DFT results

Compound  Space group  System  Theory  Density of states within about 0.4 eV of the Fermi level [states/eV per atom]
Al4Hf8CN3  P-3m1, No. 164  neutral Hf vacancy defect (site 4 of 4), 48-atom cell  MVS  0.311